DFT results

Q: What does r2SCAN+D4 give for MgBeZn2Te4 (space group R3m) (-2.4% biaxial strain in the (10-10) plane)?
A: The energy relative to the unstrained cell is 9.648 meV/atom and the mean in-plane stress, positive in tension is -2.345 GPa.